DFT results

With SCAN, we obtain for La3PbC (Pm-3m) a mean atomic volume of 29 Å3/atom.

With r²SCAN, we obtain for AuSn2Sb2 (Aea2, #41) ((001) biaxial strain, ε = +2%) (remark: doubtful: it relaxed to a cell whose proportions differ from the given one's by over 8%) a mean atomic volume of 28 Å3/atom.

Calculations on PtPdNi2 (C2/m, #12) (uniaxially strained by +2% along [100]) with PBEsol yield a mean atomic volume of 13 Å3/atom.

Calculations on HfMoO5 (I4mm, #107) (pressurized to 5 GPa) with optB88-vdW yield a mean atomic volume of 19 Å3/atom.

Calculations on NbS2 (P42/mnm, #136) with LDA yield a mean atomic volume of 19 Å3/atom.

With PBEsol, we obtain for Pb3Ti2SnO9 (P4mm, #99) ((100) biaxial strain, ε = -1%) a mean atomic volume of 13 Å3/atom.

Calculations on Re4As6S3 (R3m, #160) with MACE-MPA-0 (machine-learned potential) yield a mean atomic volume of 19 Å3/atom.

Calculations on Co2ZrSi2 (I4/mmm, #139) ((001) biaxial strain, ε = +1%) with PBEsol yield a mean atomic volume of 13 Å3/atom.